- MnRuSn4 in I422: HSE volume per atom 20.1 A^3/atom